Calculated properties

r2SCAN on r2SCAN+rVV10 geometries run on Si0.5Ge0.5(100)-(2×1), with one H on each dimer atom, surface Si atom (bonded to Si and 2 Ge, and to O of the adsorbate; level with the adsorbate-free surface's top heavy atom) beside reacted HCHO (turned into CH3O (with H from the slab, on Si)), coverage 0.82 per nm² (remark: one random arrangement of the alloy; other products may be lower) finished: Bader charge on Si in the ground state = 1.09 e, Si Bader charge (core-hole state, incl. hole charge) = 0.22 e
r2SCAN on r2SCAN+rVV10 geometries run on a-SiO2 (4.1 OH/nm²), Si atom (in C2H7O3Si; bonded to 3 O, and to O of the surface) of the adsorbed product of the step O-Si(OMe)3* + H2O → O-Si(OH)(OMe)2* + MeOH (earlier: Si(OMe)4 binds at O-H and loses OMe as MeOH), coverage 0.69 × 10¹⁴ cm⁻² (remark: one small patch, and a learned potential made the glass; the surface is metastable, as it has a lower form; the product may have lower forms) finished: Bader charge on Si in the ground state = 3.21 e, Si Bader charge (core-hole state, incl. hole charge) = 3.45 e, extra electrons in the adsorbate's Bader volumes with the core hole relative to the ground state (overestimate of charge transfer) = 0.23
r2SCAN run on 4H-silicon carbide (space group P6_3mc, hexagonal), S_C–S_C, 4H polytype, charge 0, on the C site with 4 Si at 1.89 Å and the C site with 4 Si at 1.88 to 1.90 Å, atom: Si with 2 C at 1.81 Å, 2 S at 2.12 to 2.54 Å and 2 Si at 2.43 to 2.44 Å, 2.1 Å from the defect finished: ground-state Bader charge of Si = 1.91 e, change in Si Bader charge relative to the perfect crystal = -0.82 e
r2SCAN on r2SCAN+rVV10 geometries run on Si(111):H with a single H on every topmost Si atom, Si atom (in SiH3; bonded to 3 H, and to Si of the surface) of reacted SiH2 (turned into SiH3 (with H from the slab, on Si)), coverage 0.87 × 10¹⁴ cm⁻² (remark: other products may be lower) finished: Bader charge on Si in the ground state = 1.94 e, Si Bader charge (core-hole state, incl. hole charge) = 0.86 e, extra electrons in the adsorbate's Bader volumes with the core hole relative to the ground state (overestimate of charge transfer) = 0.85
r2SCAN on r2SCAN+rVV10 geometries run on hydroxylated monoclinic HfO2(-111), with 2.3 terminal OH and 2.3 bridging OH per nm², Si atom (bonded to O and 3 C) of intact adsorbed SiMe3(OH), coverage 0.76 per nm² finished: Bader charge on Si in the ground state = 2.90 e, Si Bader charge (core-hole state, incl. hole charge) = 2.20 e, extra electrons in the adsorbate's Bader volumes with the core hole relative to the ground state (overestimate of charge transfer) = 0.11
r2SCAN on r2SCAN+rVV10 geometries run on pristine (001) facet of C54-type TiSi2, surface Si atom (bonded to Si and 4 Ti, and to Mo of the adsorbate; 0.1 Å below the adsorbate-free surface's top heavy atom) beside intact adsorbed MoOCl4, coverage 0.64 × 10¹⁴ cm⁻² (remark: the thin slab distorts; the surface is metastable, as it has a lower form; partly dissociated, with a bond stretched by over 18%; at best metastable, as a reacted form is lower) finished: Bader charge on Si in the ground state = -0.39 e, Si Bader charge (core-hole state, incl. hole charge) = -1.01 e